First-principles data

monoclinic Mg₃Nb₂O₈ (C2/m) by DFT-r2SCAN -> net magnetic moment μ 0.0 Bohr magnetons per atom
BaHf15O31 (P1) by PBE0 -> E_form -3.5 eV per atom
AcNi2Ge2 (C2/c) by DFT-r2SCAN -> volume per atom 19 A^3/atom
rhombohedral CaBiO₃ (R3) by DFT-r2SCAN -> D_calc 6.64 g/cc, E_compound − E_competing phases 12 meV per atom, cohesive energy (E_coh) 4.58 eV per atom